* Ba2ScGaS5 (Cmc2_1): r2SCAN+rVV10 3p orbital population per S atom (occupied states) 5.0, occupied S 3p band centre relative to the VBM -1.62 eV